{"compound": "gas-phase dissociative electron attachment e⁻ + MeCHO → HCO⁻ + CH3", "system": "parent molecule: acetaldehyde", "method": "PBE0-D3(BJ)//ωB97X-D3(BJ)", "remark": "not checked against measurements", "thermodynamic threshold energy at 0 K [eV]": 3.33}
{"compound": "gas-phase dissociative electron attachment e⁻ + CuCp(PF3) → CuCp⁻ + PF3", "method": "r²SCAN-D4//ωB97X-D3(BJ)", "remark": "not checked against measurements; a structure keeps a stray imaginary mode", "thermodynamic threshold energy at 0 K [eV]": 1.33}
{"compound": "gas-phase ion-pair formation e⁻ + GeMe3(NCO) → GeMe3⁺ + NCO⁻ + e⁻", "method": "PBE0-D3(BJ)//ωB97X-D3(BJ)", "remark": "not checked against measurements", "thermodynamic threshold energy at 0 K [eV]": 7.33}
{"compound": "electron-impact fragmentation of IrCl₃Br gas into the cation IrCl₂Br⁺ and the atomic anion Cl⁻", "method": "PBE0-D3(BJ)//ωB97X-D3(BJ)", "remark": "not checked against measurements; a ground state's spin is unsure", "thermodynamic threshold energy at 0 K [eV]": 8.14}
{"compound": "gas-phase dissociative ionization e⁻ + AlMe2(PH3) → AlMe(PH3)⁺ + CH3 + 2 e⁻", "method": "B2GP-PLYP-D3(BJ)//ωB97X-D3(BJ)", "remark": "not checked against measurements", "thermodynamic threshold energy at 0 K [eV]": 8.66}
{"compound": "gas-phase dissociative ionization e⁻ + SiCpH2 → SiH2 + Cp⁺ + 2 e⁻", "method": "r²SCAN-D4//ωB97X-D3(BJ)", "remark": "not checked against measurements", "thermodynamic threshold energy at 0 K [eV]": 10.45}
{"compound": "the gas-phase dissociative ionization e⁻ + InMe3(PMe3) → InMe2(PMe3)⁺ + CH3 + 2 e⁻", "method": "PBE0-D3(BJ)//ωB97X-D3(BJ)", "remark": "not checked against measurements", "thermodynamic threshold energy at 0 K [eV]": 7.43}
{"compound": "reaction SnH₂(CO)(g) + e⁻ → SnH(CO)⁺(g) + H(g) + 2e⁻", "method": "r²SCAN-D4//ωB97X-D3(BJ)", "remark": "not checked against measurements", "thermodynamic threshold energy at 0 K [eV]": 9.80}